Simulation summary

Q: What does harmonic transition-state theory on r²SCAN+rVV10//rev-vdW-DF2 give for the reaction Al(CH3CH(CH2)CH3)3* → Al(CH3CH(CH2)CH3)2* + CH3CH(CH2)CH3* on Al/Sc-terminated Al3Sc(111) precovered with 6.9 Br per nm² (2.03 nm² cell) (remark: the same calculation in rev-vdW-DF2 missed its lab check on clean surfaces' barriers; may be too fast, as any rise to the separated fragments isn't counted)?
A: The log10 k_fwd (s⁻¹) at 200 °C is -2.3, the log10 k_fwd (s⁻¹) at 300 °C is 0.1, the log10 k_fwd (s⁻¹) at 400 °C is 1.8 and the log10 γ (reaction probability per gas-phase collision with the surface, no blocking by the layer, 300 °C) is -11.4.

Q: What does harmonic transition-state theory on r²SCAN+rVV10//rev-vdW-DF2 give for N₂H₄* → NH₂NH* + H* on Ir(211) at a MeCp precoverage of 1.6 nm⁻² (1.82 nm² of surface per periodic cell) (remark: the same calculation in rev-vdW-DF2 missed its lab check on clean surfaces' barriers)?
A: The log10 k_fwd (s⁻¹) at 200 °C is 8.6, the log10 k_fwd (s⁻¹) at 300 °C is 9.4, the log10 k_fwd (s⁻¹) at 400 °C is 9.9 and the log10 of the reverse reaction rate per site in s⁻¹ at unit coverages and 300 °C is 1.3.

Q: What does harmonic transition-state theory on rev-vdW-DF2 give for the reaction AlH3(N(CH3)3)* → AlH3* + N(CH3)3* on Al/Cu-terminated η2-CuAl(001) (axes b < c < a) (remark: this method missed its lab check on barriers; the saddle has no imaginary mode on a rigid slab)?
A: The log10 k_fwd (s⁻¹) at 200 °C is 0.2, the log10 k_fwd (s⁻¹) at 300 °C is 2.5, the log10 k_fwd (s⁻¹) at 400 °C is 4.2, the log10 of the reverse reaction rate per site in s⁻¹ at unit coverages and 300 °C is 2.9 and the log₁₀ of the surface reaction probability per collision from the gas phase at 300 °C is 0.0.

Task: estimate the harmonic transition-state theory on r²SCAN+rVV10//rev-vdW-DF2 result for the reaction RuOF₄* + Al* → RuOF₃* + AlF* on Ru(0001) precovered with 13.8 Al per nm² (1.02 nm² of surface per periodic cell) (remark: the same calculation in rev-vdW-DF2 missed its lab check on clean surfaces' barriers; an adsorbed state may be short-lived; it may split as it lands; the surface itself rearranges; the barrier may be too high, as the path starts above the reactants' lowest state; the barrier may be too low, as DFT didn't follow the whole path; may be too fast, as any rise to the separated fragments isn't counted).
Answer: log10 of the forward rate coefficient in s⁻¹ per surface site at 200 °C, for unit coverages of the reactants -8.6, log10 of the forward rate coefficient in s⁻¹ per surface site at 300 °C, for unit coverages of the reactants -4.7 and log10 of the forward rate coefficient in s⁻¹ per surface site at 400 °C, for unit coverages of the reactants -2.0

Task: estimate the harmonic transition-state theory on r²SCAN+rVV10//rev-vdW-DF2 result for the reaction Ta(CH3O)4N* → Ta(CH3O)3N* + CH3O* on N-terminated ε-TaN(10-11) (remark: the same calculation in rev-vdW-DF2 missed its lab check on barriers).
Answer: log10 k_fwd (s⁻¹) at 200 °C 11.4, log10 k_fwd (s⁻¹) at 300 °C 11.8, log10 k_fwd (s⁻¹) at 400 °C 12.0 and log10 of the reverse reaction rate per site in s⁻¹ at unit coverages and 300 °C 0.0

Q: What does harmonic transition-state theory on optB88-vdW//rev-vdW-DF2 give for adsorbed (CH₃)₂NNH₂ splitting into adsorbed N(CH₃)₂ and NH₂ on Rh(111) predosed with 1.9 (EtCp) per nm² (1.57 nm² of surface per periodic cell) (remark: the same calculation in rev-vdW-DF2 missed its lab check on clean surfaces' barriers; may be too fast, as any rise to the separated fragments isn't counted)?
A: The log10 k_fwd (s⁻¹) at 200 °C is 11.2, the log10 k_fwd (s⁻¹) at 300 °C is 11.5 and the log10 k_fwd (s⁻¹) at 400 °C is 11.8.

Task: estimate the harmonic transition-state theory on rev-vdW-DF2 result for the reaction AlH3(N(CH3)3)* → AlH2(N(CH3)3)* + H* on Al/Ir-terminated IrAl(110) precovered with 3.9 Al per nm² (1.02 nm² of surface per periodic cell) (remark: this method missed its lab check on clean surfaces' barriers; the surface itself rearranges; the barrier may be far too high, as the path may not begin at the reactant's lowest pose; the saddle has no imaginary mode on a rigid slab; an earlier saddle may be higher; may be too fast, as any rise to the separated fragments isn't counted).
Answer: log10 k_fwd (s⁻¹) at 200 °C 11.0, log10 k_fwd (s⁻¹) at 300 °C 11.5 and log10 k_fwd (s⁻¹) at 400 °C 11.9

Q: What does harmonic transition-state theory on optB88-vdW//rev-vdW-DF2 give for the reaction HfH(cyclo[CCHCHCHCH])(NH)* → Hf(cyclo[CCHCHCHCH])(NH)* + H* on Hf/N-terminated HfN(100) (remark: the same calculation in rev-vdW-DF2 missed its lab check on barriers)?
A: The log10 k_fwd (s⁻¹) at 200 °C is 0.3, the log10 k_fwd (s⁻¹) at 300 °C is 2.6, the log10 k_fwd (s⁻¹) at 400 °C is 4.3 and the log10 of the reverse reaction rate per site in s⁻¹ at unit coverages and 300 °C is 9.4.

Q: What does harmonic transition-state theory on rev-vdW-DF2 give for the reaction SiH₄* → SiH₃* + H* on Si-terminated tetragonal MoSi₂(112) precovered with 1.8 C₆H₆ per nm² (1.65 nm² of surface per periodic cell) (remark: this method missed its lab check on clean surfaces' barriers)?
A: The log10 k_fwd (s⁻¹) at 200 °C is 7.2, the log10 k_fwd (s⁻¹) at 300 °C is 7.8, the log10 k_fwd (s⁻¹) at 400 °C is 8.3 and the log10 γ (reaction probability per gas-phase collision with the surface, no blocking by the layer, 300 °C) is -3.4.

Q: What does harmonic transition-state theory on optB88-vdW//rev-vdW-DF2 give for the reaction H2* + Cl* → HCl* + H* on Si-terminated IrSi(011) (axes b < a < c) precovered with 8.9 Cl per nm² (1.57 nm² cell) (remark: the same calculation in rev-vdW-DF2 missed its lab check on clean surfaces' barriers)?
A: The log10 of the forward rate coefficient in s⁻¹ per surface site at 200 °C, for unit coverages of the reactants is 4.9, the log10 of the forward rate coefficient in s⁻¹ per surface site at 300 °C, for unit coverages of the reactants is 6.3, the log10 of the forward rate coefficient in s⁻¹ per surface site at 400 °C, for unit coverages of the reactants is 7.2 and the log10 of the reverse reaction rate per site in s⁻¹ at unit coverages and 300 °C is 2.2.

Task: estimate the harmonic transition-state theory on RPBE//rev-vdW-DF2 result for AlI₃* dissociation to AlI₂* + I* over Al-precovered, Al-terminated Al₃Ta(110) (17.2 adatoms/nm²) (1.4 nm² of surface per periodic cell) (remark: may be too fast, as any rise to the separated fragments isn't counted).
Answer: log10 k_fwd (s⁻¹) at 200 °C 12.2, log10 k_fwd (s⁻¹) at 300 °C 12.2, log10 k_fwd (s⁻¹) at 400 °C 12.3 and log₁₀ of the surface reaction probability per collision from the gas phase at 300 °C -0.8

Q: What does harmonic transition-state theory on optB88-vdW//rev-vdW-DF2 give for the reaction Cu(dmap)2* → Cu(CH3N(CH3)CH2C(CH3)O)(dmap)* + H* on Al-terminated θ-CuAl2(001) precovered with 16.4 H per nm² (1.83 nm² cell, dmap: 1-dimethylamino-2-propoxide) (remark: the same calculation in rev-vdW-DF2 missed its lab check on clean surfaces' barriers; the surface itself rearranges; a bond is so stretched that an adsorbate may be little more than its pieces; the layer rearranges into a higher form than its reference, and a lower one may exist; an adsorbed state may be short-lived; it may split as it lands; the saddle has no imaginary mode on a rigid slab; may include a further rebuilding of the surface; may be too fast, as any rise to the separated fragments isn't counted)?
A: The log10 k_fwd (s⁻¹) at 200 °C is -6.1, the log10 k_fwd (s⁻¹) at 300 °C is -2.8 and the log10 k_fwd (s⁻¹) at 400 °C is -0.5.